Simulation summary

| Compound | Space group | Case | Theory | Remark | Result |
|---|---|---|---|---|---|
| MgScZr2 | - | (110)-oriented film, slab thickness of about 9 Å | v2-sregTM | - | average DOS within approximately ±0.2 eV of the Fermi level 1.417 states/eV per atom |
| (001) Zr2Zn3 surface | Cmcm | film thickness 4.2 Å | r²SCAN | - | average DOS within approximately ±0.2 eV of the Fermi level 1.014 states/eV per atom |
| (0001) YGa3 surface | R-3m | film thickness 9.2 Å | r²SCAN | - | average DOS within approximately ±0.2 eV of the Fermi level 0.662 states/eV per atom |
| (11-20) Mg3Pd surface | P6_3/mmc | film thickness 6.9 Å | r²SCAN | - | average DOS within approximately ±0.2 eV of the Fermi level 0.447 states/eV per atom |
| Pt5Ni4Cu | P4/mmm | (110) surface, 3.8 Å film | LDA | - | average DOS within approximately ±0.2 eV of the Fermi level 1.820 states/eV per atom; spin polarization ratio near the Fermi energy -45.15 %; max. atomic spin moment m_s 0.736 μ_B |
| (100) V3Si2 surface | P4/mbm | film thickness 9.5 Å | MS1 | - | average DOS within approximately ±0.2 eV of the Fermi level 0.700 states/eV per atom |
| CaNi2In2 | I4/mmm | (100) surface, 4.3 Å film | v2-sregTM | - | average DOS within approximately ±0.2 eV of the Fermi level 0.729 states/eV per atom |
| TaNb2Mo3 | Pmma | (100) surface, 9.1 Å film | LDA | doubtful | average DOS within approximately ±0.2 eV of the Fermi level 0.924 states/eV per atom |
| (001) TaNiGe surface | Pnma | film thickness 14.2 Å | r²SCAN | - | average DOS within approximately ±0.2 eV of the Fermi level 0.711 states/eV per atom |
| Ba2NiZn | R3m | - | r²SCAN | - | average DOS within approximately ±0.2 eV of the Fermi level 0.823 states/eV per atom; mean magnitude of the group velocity on the Fermi surface 2.997 10⁵ m/s |
| (11-20) IrRh2CoAl4 surface | R-3m | film thickness 10.4 Å | r²SCAN | - | average DOS within approximately ±0.2 eV of the Fermi level 0.484 states/eV per atom |
| CaRu2C2 | I4/mmm | (100) surface, 3.8 Å film | r2SCAN+SOC | - | average DOS within approximately ±0.2 eV of the Fermi level 0.470 states/eV per atom |
| Zr2CoGa3 | - | (10-10)-oriented film, about 9 Å thick, orientation given in the ordered crystal's axes, with aluminum in place of the outermost gallium | PBEsol | - | average DOS within approximately ±0.2 eV of the Fermi level 0.904 states/eV per atom |
| (100) Zr2Ge surface | I4/mmm | film thickness 7.8 Å | HSE06 | - | average DOS within approximately ±0.2 eV of the Fermi level 0.880 states/eV per atom |
| (110) Ti2MoAu surface | Fm-3m | film thickness 11.1 Å | r2SCAN+SOC | - | average DOS within approximately ±0.2 eV of the Fermi level 0.781 states/eV per atom |
| (10-10) NiIn6Bi2 surface | P-62m | film thickness 6.9 Å | r²SCAN | doubtful | average DOS within approximately ±0.2 eV of the Fermi level 0.433 states/eV per atom |
| (110) Mg2Pd4Sn3 surface | C2/m | film thickness 7.8 Å | SCAN+rVV10 | - | average DOS within approximately ±0.2 eV of the Fermi level 0.396 states/eV per atom |
| (101) ordered Ta2Ge0.5Si0.5 surface | P4/mcc | film thickness 5.9 Å | PBEsol | - | average DOS within approximately ±0.2 eV of the Fermi level 0.909 states/eV per atom |
| (11-20) BaPt3 surface | R-3m | film thickness 6.8 Å | optPBE-vdW | - | average DOS within approximately ±0.2 eV of the Fermi level 0.823 states/eV per atom |
| (101) YB2C2 surface | I4/mcm | film thickness 10.6 Å | HSE06 | - | average DOS within approximately ±0.2 eV of the Fermi level 0.152 states/eV per atom |
| (100) BaPdGeSi2 surface | I4mm | film thickness 8.8 Å | LDA | doubtful | average DOS within approximately ±0.2 eV of the Fermi level 0.396 states/eV per atom |
| (0001) Ta5W2 surface | R-3m | film thickness 19.5 Å | r2SCAN+rVV10 | - | average DOS within approximately ±0.2 eV of the Fermi level 1.020 states/eV per atom |
| TaW6 | - | (10-10) film, about 10 Å thick ({541} on the underlying cubic axes), with Re for the outermost W | EV93 | - | average DOS within approximately ±0.2 eV of the Fermi level 0.614 states/eV per atom |
| (001) FeCr2S4 surface | C2/m | film thickness 15.3 Å | BEEF-vdW | - | average DOS within approximately ±0.2 eV of the Fermi level 0.553 states/eV per atom; spin polarization ratio near the Fermi energy 44.95 %; max. atomic spin moment m_s 3.241 μ_B |
| (110) ZrCu2Zn surface | Fm-3m | film thickness 6.5 Å | r²SCAN | - | average DOS within approximately ±0.2 eV of the Fermi level 0.649 states/eV per atom |
| Ag3In | I4/mmm | (100) surface, 8.3 Å film | optB88-vdW | doubtful | average DOS within approximately ±0.2 eV of the Fermi level 0.310 states/eV per atom |
| (11-20) Sc2InSe surface | P6_3/mmc | film thickness 7.3 Å | HSE06 | - | average DOS within approximately ±0.2 eV of the Fermi level 0.610 states/eV per atom |
| Hf2ZrIrN | Cmcm | - | GAM | - | average DOS within approximately ±0.2 eV of the Fermi level 0.512 states/eV per atom |
| (10-10) Ti2Pt3Cu3 surface | R32 | film thickness 6.1 Å | r2SCAN+rVV10 | - | average DOS within approximately ±0.2 eV of the Fermi level 0.705 states/eV per atom |
| (10-10) Mg5In surface | R32 | film thickness 7.9 Å | r²SCAN | - | average DOS within approximately ±0.2 eV of the Fermi level 0.421 states/eV per atom |
| Ti2Sn | I4/mmm | (001) surface, 13.5 Å film | r2SCAN+SOC | - | average DOS within approximately ±0.2 eV of the Fermi level 1.577 states/eV per atom |
| (111) Fe3As surface | Pm-3m | film thickness 8.3 Å | LDA | - | average DOS within approximately ±0.2 eV of the Fermi level 1.277 states/eV per atom; spin polarization ratio near the Fermi energy -29.41 %; max. atomic spin moment m_s 1.946 μ_B; E_MCA (positive: easy axis, negative: easy plane) 0.117 meV/atom; MAE per unit area of the film (positive for easy axis) 1.421 mJ/m²; local orbital moment on the most magnetic species 0.044 μ_B |